According to r²SCAN+rVV10 with HSE06 band edges, Fdd2 PtF4 (110) on top of P6_3/mmc InGaO3 (0001) has an E_v(PtF4) - E_v(InGaO3) of -1.25 eV and an E_c(PtF4) - E_c(InGaO3) of -1.25 eV.

According to r²SCAN+rVV10 with HSE06 band edges, I41/amd YPO4(100) on P63/mmc MoTe2(0001) has an E_v(YPO4) - E_v(MoTe2) of -3.37 eV and an E_c(YPO4) - E_c(MoTe2) of 3.29 eV.

At the r²SCAN+rVV10 level, P6_3/mmc TaS2 (0001) deposited on Fm-3m LiI (110), lattice match 3 (remark: this method failed a lab check: work of separation) shows an ideal work of separation (W_sep) of 0.207 J m-2.

According to DFT-r2SCAN, a (11-23)-oriented La3YO6 surface [R-3] has a surface formation energy of 1.03 J m-2.

According to r²SCAN+rVV10 with HSE06 band edges, MoSe2/In2Se3-up bilayer has an E_c(MoSe2) - E_c(In2Se3-up) of 1.41 eV.

At the r²SCAN+rVV10 level, Ni (111) bonded to BaF2 (111) shows an interface spacing of 2.22 Å.

At the r²SCAN+rVV10 with HSE06 band edges level, Cmce BaSiN2 (010) on top of I-42d CuInS2 (110) shows an E_v(BaSiN2) - E_v(CuInS2) of 0.442 eV and an E_c(BaSiN2) - E_c(CuInS2) of 3.39 eV.

At the r²SCAN+rVV10 level, Fm-3m NdN (100) deposited on P4_2/mnm SnO2 (100) shows an ideal work of separation (W_sep) of 0.974 J m-2, a d_min (film–substrate) of 2.46 Å and an interface dipole barrier of -2.44 eV.

According to r²SCAN+rVV10 with HSE06 band edges, R-3m CuCrO2 (1-102) on top of I-4 ZnIn2Te4 (100) has an E_v(CuCrO2) - E_v(ZnIn2Te4) of 0.335 eV and an E_c(CuCrO2) - E_c(ZnIn2Te4) of 2.15 eV.

At the DFT-r2SCAN level, a film of AuBa on ZrO2 (remark: a learned potential made the glass; this method failed a lab check: effective work function on HfO₂) shows an effective gate work function φ_m,eff of 3.55 eV.

At the r²SCAN+rVV10 level, P213 PdGa(100) on Pm-3m TbZn(100), fit 2 shows an ideal work of separation (W_sep) of 3.06 J m-2, a d_min (film–substrate) of 2.74 Å and a contact potential difference Φ(PdGa) − Φ(TbZn) of 1.51 eV.

According to r²SCAN+rVV10 with HSE06 band edges, monolayer MoSSe (S side down) on Pt3Sn(111) (remark: this method failed a lab check: a barrier's change between two contacts, against spectra) has an electron Schottky barrier of 0.692 eV and a hole Schottky barrier of 1.25 eV.

According to r²SCAN+rVV10 with HSE06 band edges, I4/mmm WSi2(001) on Fm-3m MgO(100) (remark: this method failed a lab check: a barrier's change between two metals on one substrate) has an electron Schottky barrier of 3.04 eV and a hole Schottky barrier of 3.65 eV.

According to r²SCAN+rVV10, I4mm Pb2ZrTiO6 (110) [perovskite (100)] deposited on Cmcm Sr2Ta2O7 (010), lattice match 2 has an ideal work of separation (W_sep) of 1.26 J m-2, a d_min (film–substrate) of 2.11 Å and an interface dipole barrier of 0.129 eV.

At the r²SCAN+rVV10 level, I4/mmm CaO2 (001) deposited on Fm-3m CaSe (100), lattice match 2 shows an ideal work of separation (W_sep) of 0.460 J m-2, a d_min (film–substrate) of 2.44 Å and an interface dipole barrier of -0.290 eV.

At the a dielectric-dependent hybrid + SOC level, the interface of β-AlGaO3 with β-(Al0.125Ga0.875)2O3, pseudomorphic on β-AlGaO3(−201) shows an E_c(β-(Al0.125Ga0.875)2O3) - E_c(β-AlGaO3) of -0.676 eV, a computed band gap of β-AlGaO3 of 6.33 eV and a computed band gap of β-(Al0.125Ga0.875)2O3 of 5.46 eV.